DFT results

oxygen vacancy with 2 incorporated hydrogen atoms near the interface of monoclinic HfO2(001) on amorphous SiO2, interface 1, 0.2 Å deep in the monoclinic HfO2
functional: HISS
remark: one site in one model; includes a wider rearrangement of the stack; not checked against measurements
binding energy (positive if bound) relative to 2 free H atoms (charge +1 before and after): 5.30 eV